Simulation summary

We ran r2SCAN with HSE06 band edges + a polaron self-interaction correction on Cd_Si in beta-Si3N4 and found that its zero-phonon transition energy for electron capture by the q = -1 defect is 3.91 eV, its reorganization energy for electron capture by the q = -1 defect is 0.77 eV, its mean energy of the phonons coupled to electron capture by a center of charge -1 is 94 meV, its lower limit on the Huang–Rhys factor for electron capture by a center of charge -1 is 8.2, its classical electron capture barrier for charge state -1 is 3.18 eV and its full width at half maximum of the emission band at room temperature for electron capture at charge -1 is 0.65 eV. We ran LDA on polar o-Hf0.5Zr0.5O2 with 6.25% of the cations replaced by Sr and 3.12% of the O sites left vacant as compensation (one Hf15Zr15Sr2O62 quasi-random supercell as a single-domain (001) film, equibiaxial strain of -2%, Voigt axes set with 1 on the long axis and 3 on the polarization vector counted from the fluorite structure) (remark: not checked against measurements; functionals disagree widely) and found that its piezoelectric stress constant e33 is -1.29 C/m2. We ran HSE06 on r2SCAN geometries on GaAs (F-43m) with 6.25% of the As atoms replaced by C (1.4×10²¹ cm⁻³) (neutral dopants on a regular lattice, r2SCAN cell of the dopant-free crystal, SOC off) (remark: not checked against measurements) and found that its E_V(doped) − E_V(undoped) with the host cores aligned is 0.085 eV, its spectral weight retained by the valence band edge is 96 %, its projection of the VBM state onto C is 3.4 %, its doping-induced conduction band edge shift (aligned at the host cores) is -0.180 eV, its unfolded weight at the conduction band edge E_c is 93 % and its C contribution to the conduction band minimum is 4.6 %. We ran PBE0-D3(BJ)/SMD//B3LYP-D4 with no outer waters and a literature proton hydration energy on the aqueous half-reaction [Cu(H3SiO4)(H2O)5]⁺ + e⁻ ⇌ [Cu(H3SiO4)(H2O)] + 4 H2O (ligand, in any protonation state: silicate) (remark: the same calculation in ωB97M-V/SMD missed its lab check; the method's mean absolute error on like measurements is 0.38 V) and found that its standard reduction potential E° versus the standard hydrogen electrode is 0.52 V. We ran ωB97M-V//r2SCAN+rVV10 on the reaction O-H* + MoOF4 → O-MoF4(OH)* on amorphous SiO2 with 4.1 OH per 100 Å² of surface (1.45 nm² surface unit cell) (remark: r2SCAN+rVV10 missed its lab check on barriers; one patch of a glass that a learned potential made; the slab has a lower form) and found that its ΔE‡ (from the adsorbed state) is 0.99 eV and its E_TS relative to the separated reactants is -0.03 eV. When the gas-phase reaction SiBr4 + HI → SiBr3I + HBr is calculated with CCSD(T)//ωB97X-D3(BJ), the heat of reaction ΔH at 298 K is 9.9 kJ/mol. When aqueous-phase C2H7NO (singlet, protonated at alcohol O; ligand, in any protonation state: ethanolamine) is calculated with ωB97M-V/SMD//B3LYP-D4 with no outer waters, the IAO charge on the most negative donor atom is -0.72 e and the IAO partial charge of the most positively charged hydrogen atom is 0.397 e. When the reaction cyclo[C(CHCH)CHCHCHCH]* → cyclo[C(CHC)CHCHCHCH]* + H* on Al-terminated RuAl(100) is calculated with optB88-vdW//rev-vdW-DF2 (remark: not checked against measurements), the energy change of the surface reaction, each species adsorbed on its own is 0.79 eV. When L12 PtCu3 is calculated with r2SCAN (VASP) (remark: not checked against measurements), the G/A (ballistic) across (001) is 0.822 ×10¹⁵ S/m², the G/A (ballistic) across (110) is 0.884 ×10¹⁵ S/m², the G/A (ballistic) across (111) is 0.876 ×10¹⁵ S/m² and the ballistic conductance per area, mean over all planes is 0.878 ×10¹⁵ S/m². We ran HSE06 on Cu on Hf's site in HfO2 (space group Pca21) (remark: this method missed its lab check on levels) and found that its luminescence band width at room temperature for capture of a hole by the defect with charge -3 is 0.77 eV. We ran RPBE on near-interface Si dangling bond (back bonds: 2 Si, 1 O) in SiO2 on Si(001) (1.2 Å into the Si from interface 1, total charge 0, reaction: Si• + H2O → Si-OH + H) (remark: one path at one site in one model; the released atom ends up bonded, not free; an end point may not be fully relaxed; more than one step, with one saddle converged; not checked against measurements) and found that its apparent activation energy relative to the separated neutral dangling bond and gas-phase H2O is 0.77 eV. When an isolated system of one neutral phosphorus atom and one neutral rubidium atom (lowest-energy electronic solution found, vs. two non-interacting atoms) is calculated with scalar-relativistic PBE0 (remark: not checked against measurements), the interatomic potential energy U(r) at r = 0.5 Å is 1128.7 eV, the interatomic potential energy U(r) at r = 0.6 Å is 635.1 eV, the interatomic potential energy U(r) at r = 0.7 Å is 387.5 eV, the interatomic potential energy U(r) at r = 0.8 Å is 254.0 eV, the interatomic potential energy U(r) at r = 0.9 Å is 173.4 eV and the interatomic potential energy U(r) at r = 1 Å is 117.5 eV. We ran RPBE + transition-state theory with r2SCAN vibrations on ZrSi (space group Cmcm) (stoichiometric crystal) (remark: the same calculation in r2SCAN missed its lab check on diffusion in compounds; a lower path may exist) and found that its activation energy for net-transport (non-tracer) diffusion of Zr along the c axis at 300 °C is 5.27 eV, its log10 D_Zr (cm²/s) at 100 °C, ∥ c, net transport, not tracer is -71.4, its log10 D_Zr (cm²/s) at 300 °C, ∥ c, net transport, not tracer is -46.5 and its log10 D_Zr (cm²/s) at 400 °C, ∥ c, net transport, not tracer is -39.6. We ran scalar-relativistic LDA on an isolated system of one neutral scandium atom and one neutral bromine atom (lowest-energy electronic solution found, vs. two non-interacting atoms) (remark: not checked against measurements) and found that its interatomic potential energy U(r) at r = 0.25 Å is 7951.9 eV, its interatomic potential energy U(r) at r = 0.3 Å is 5183.9 eV, its interatomic potential energy U(r) at r = 0.35 Å is 3583.8 eV, its interatomic potential energy U(r) at r = 0.4 Å is 2546.3 eV, its interatomic potential energy U(r) at r = 0.45 Å is 1785.0 eV and its interatomic potential energy U(r) at r = 0.5 Å is 1284.5 eV. When surface-bound Al(CH3CH(CH2)CH3)F on the aluminum/cobalt-terminated (110) facet of CoAl is calculated with r2SCAN+rVV10//rev-vdW-DF2 (remark: the same calculation in rev-vdW-DF2 missed its lab check; the slab's lower magnetic state isn't used), the ΔE_form (ref. Al(s), CH4(g), HF(g), H2(g)) is -0.33 eV. When CH3CH2CH2CH3(ads) on Al3Sc(111) with Al/Sc termination is calculated with detailed balance with unit sticking on optB88-vdW//rev-vdW-DF2 (remark: the same calculation in rev-vdW-DF2 missed its lab check on binding energies), the log10 of the rate constant for desorption in s⁻¹ at 200 °C is 10.8, the log10 of the rate constant for desorption in s⁻¹ at 300 °C is 11.6 and the log10 of the rate constant for desorption in s⁻¹ at 400 °C is 12.1. We ran r2SCAN+rVV10 on one H2 molecule in hydrogenated amorphous silicon, with 10% H (modelled as H12Si108) (at one cell's bottleneck, in a ring of 12 Si atoms, centred 1.46 Å from the nearest atom of the undisturbed glass, closest contact H to H 1.70 Å) (remark: a learned potential made the glass; for the intact gas, which may also react with the glass) and found that its distance covered in the barrier-crossing hop is 3.2 Å, its net displacement of the most displaced host atom in the barrier-crossing event is 0.9 Å, its E_m of that single hop from its higher-energy site (coarser settings) is 0.59 eV and its barrier height of that single hop above the lower of its two minima, at coarser numerical settings is 0.60 eV. When gaseous MoS⁺ (quartet, cation of: molybdenum monosulfide) is calculated with ωB97X-D3(BJ), the molybdenum–sulfur distance is 2.033 Å. When diffusion of the pair of substitutional Al and a vacancy on Ti sites in bulk rock-salt TiN is calculated with PBEsol (remark: not checked against measurements), the activation energy for migration is 3.94 eV. We ran RPBE on r2SCAN+rVV10 geometries on one copper atom on free-standing monolayer 1H-WS2 with one tungsten vacancy (remark: not checked against measurements; leaving the opening costs more) and found that its through-plane migration barrier across the sheet from the landing site is 0.07 eV. When the reaction ZrBr2* + F* + SiBr4(g) → ZrBr3* + SiFBr3(g) at a top Zr atom (originally bonded to 6 F) on beta-ZrF4 (100) (surface unit cell of 1.54 nm²) is calculated with HSE06-D3(BJ)//r2SCAN+rVV10 (remark: not checked against measurements; a state may be metastable), the reaction energy of ligand uptake is 0.08 eV. When the gas-phase electron-impact dissociative ionization e + CHI2 → CI2⁺ + H + 2e is calculated with CCSD(T)//ωB97X-D3(BJ) (remark: not checked against measurements), the thermochemical onset at 0 K is 11.95 eV. When the Σ43 (335)[1-10] symmetric tilt grain boundary in CsCl-type RhAl is calculated with RPBE (remark: not checked against measurements), the work of separation of the interface is 2.66 J/m^2. When the reaction Ta(NH)* → Ta* + NH* on N-terminated ε-TaN(10-11) is calculated with optB88-vdW//rev-vdW-DF2 (remark: the same calculation in rev-vdW-DF2 missed its lab check; the saddle has no imaginary mode on a rigid slab; the barrier may be far too high, as the path may not begin at the reactant's lowest pose), the activation energy from the adsorbed reactant is 1.09 eV.